formula & system & method & remark & energy of reaction with all species adsorbed separately [eV] \\
\hline
reaction Ru(acac)2(CO)2* → Ru(CH3C(O)CC(CH3)O)(acac)(CO)2* + H* on Al-terminated RuAl(100) & acac: acetylacetonate & r²SCAN+rVV10//rev-vdW-DF2 & this method puts whole depositions too far uphill; a bond is so stretched that an adsorbate may be little more than its pieces & -0.21 \\